When ZrAl2 (P6/mmm) (-3% uniaxial strain along [1-100]) is calculated with PBEsol (remark: without LO-TO splitting), the highest Γ-point phonon frequency is 439 cm⁻¹.
When La₃As₂O (Immm, orthorhombic) is calculated with HISS, the atomic volume is 25.2 Å^3/atom.
When GdSnN (P4/nmm, tetragonal) (at 0.5 gigapascals) is calculated with PBEsol, the a is 4.041 Å, the unit-cell parameter c is 7.710 Å, the mass per unit volume is 7.649 g/cm^3, the mean nearest-neighbour (NN) spacing is 2.532 Å, the shortest Sn nearest-neighbour distance is 3.125 Å and the distance from Sn to its farthest first-shell neighbor is 3.125 Å.
We ran DD-RSH-CAM on NaAlH4 (Cmcm) and found that its calculated Eg is 8.02 eV.
We ran PBEsol on LiRu₂B₂ (P4/mbm, tetragonal) and found that its elastic tensor component C33 is 584.4 GPa, its elastic tensor component C44 is 170.4 GPa, its ν_VRH is 0.269, its vL (polycrystal) is 7.358 km s⁻¹, its S-wave velocity of the polycrystalline material is 4.138 km s⁻¹ and its ΘD (elastic) is 648.1 K.
When Nb2Ru (P-3m1) (on the lattice of Hf2Ru) is calculated with MACE-MPA-0 (machine-learned potential) (remark: without LO-TO splitting), the highest Γ-point phonon frequency is 196 cm⁻¹.
When SrLaPSe (R3m) (-0.8% biaxial strain in the (0001) plane) is calculated with vdW-DF2, the E_strain is 1.275 meV per atom and the mean biaxial stress (tension positive) is -0.818 GPa.
We ran r²SCAN on Hf2Zr2CN3 (Pmm2) and found that its calculated Eg is 0.00 eV.